DFT results

Within HSE06, of the electrons alone, at long wavelengths, Mg$_3$WO$_6$ (space group R3, no. 146) is found to have a birefringence of 0.021 and a refractive index of 1.909.
pyrochlore Sc$_2$Ge$_2$O$_7$ was studied in r²SCAN, of the electrons alone, at long wavelengths, where its birefringence equals 0.000 and its refractive index equals 2.099. As measured, Sc2Ge2O7 (C2/m) has a refractive index of 1.847.
GdLuGaAlO$_6$ (space group I4$_1$/a, no. 88) was studied in HSE06, of the electrons alone, at long wavelengths, where its birefringence equals 0.009 and its refractive index equals 1.891.
Within r²SCAN, of the electrons alone, at long wavelengths, YInO3 (space group P63cm) is found to have a birefringence of 0.028 and a refractive index of 2.013.